tetragonal Lu2VAsO8 (space group I-4m2)
functional: DFT-r2SCAN
longitudinal wave velocity of the polycrystalline aggregate: 5.969 km/s
speed of sound (shear waves, polycrystal): 3.093 km/s
Debye temperature derived from elastic moduli: 442.2 K

zincblende zinc oxide
functional: vdW-DF
longitudinal wave velocity of the polycrystalline aggregate: 6.264 km/s
speed of sound (shear waves, polycrystal): 3.065 km/s
Debye temperature derived from elastic moduli: 437.5 K
experiment: ZnO (P63mc): longitudinal speed of sound 6.4 km/s (300 K), transverse speed of sound 2945 m/s (single crystal, thickness shear mode); ZnO (wurtzite, P63mc): Debye temperature 416 K (extrapolated to 0 K)

cubic tin telluride
functional: r2SCAN+rVV10
longitudinal wave velocity of the polycrystalline aggregate: 3.713 km/s
speed of sound (shear waves, polycrystal): 2.222 km/s
Debye temperature derived from elastic moduli: 231.3 K
experiment: longitudinal speed of sound 3250 m/s (ultrasonic pulse echo), transverse speed of sound 1750 m/s, or 1.75 km/s (ultrasonic pulse echo), Debye temperature 140 K (cubic)

zincblende indium antimonide (space group F-43m)
functional: SevenNet-l3i5 (machine-learned potential)
longitudinal wave velocity of the polycrystalline aggregate: 3.162 km/s
speed of sound (shear waves, polycrystal): 1.490 km/s
Debye temperature derived from elastic moduli: 150.3 K
experiment: longitudinal speed of sound 3.8 km/s, transverse speed of sound 1.91 km/s (293 K), Debye temperature 203 K (zincblende, 300 K)

rock-salt LiCl (space group Fm-3m)
functional: PET-OMat-S (machine-learned potential)
longitudinal wave velocity of the polycrystalline aggregate: 5.359 km/s
speed of sound (shear waves, polycrystal): 3.147 km/s
Debye temperature derived from elastic moduli: 403.9 K
experiment: longitudinal speed of sound 5.26 km/s (NaCl structure, polycrystal, derived from elastic constants and density, VRH average), transverse speed of sound 3.058 km/s (NaCl structure, polycrystal, derived from elastic constants and density, VRH average), Debye temperature 422 K (calorimetric, limit T to 0 K)

monoclinic Ga3Al3AsP5 (space group Cm)
functional: SevenNet-l3i5 (machine-learned potential)
longitudinal wave velocity of the polycrystalline aggregate: 6.176 km/s
speed of sound (shear waves, polycrystal): 3.392 km/s
Debye temperature derived from elastic moduli: 406.8 K

cubic cobalt (space group Fm-3m)
functional: MEAM (force field)
longitudinal wave velocity of the polycrystalline aggregate: 5.942 km/s
speed of sound (shear waves, polycrystal): 3.159 km/s
Debye temperature derived from elastic moduli: 471.8 K
experiment: Debye temperature 410 K (cubic); Co (P63/mmc): transverse speed of sound 3000 m/s; Co (hcp, P63/mmc): longitudinal speed of sound 5.73 km/s (293 K)

cubic CsKNaAlH6 (space group F-43m)
functional: DFT-PBEsol
longitudinal wave velocity of the polycrystalline aggregate: 4.546 km/s
speed of sound (shear waves, polycrystal): 2.783 km/s
Debye temperature derived from elastic moduli: 378.3 K

Cs3RbH4 (space group Pm-3m)
functional: DFT-r2SCAN
longitudinal wave velocity of the polycrystalline aggregate: 2.452 km/s
speed of sound (shear waves, polycrystal): 1.469 km/s
Debye temperature derived from elastic moduli: 153.5 K

monoclinic In5GaAsN5 (space group Cm)
functional: MACE-MPA-0 (machine-learned potential)
longitudinal wave velocity of the polycrystalline aggregate: 4.895 km/s
speed of sound (shear waves, polycrystal): 2.480 km/s
Debye temperature derived from elastic moduli: 321.4 K

orthorhombic Ga4Al2P3N3 (space group C222)
functional: PET-OMAD-S+D3(BJ) (machine-learned potential)
longitudinal wave velocity of the polycrystalline aggregate: 6.935 km/s
speed of sound (shear waves, polycrystal): 3.840 km/s
Debye temperature derived from elastic moduli: 520.4 K

In2GaAl3P6 (space group Cm)
functional: PET-OMat-S (machine-learned potential)
longitudinal wave velocity of the polycrystalline aggregate: 6.007 km/s
speed of sound (shear waves, polycrystal): 3.388 km/s
Debye temperature derived from elastic moduli: 397.1 K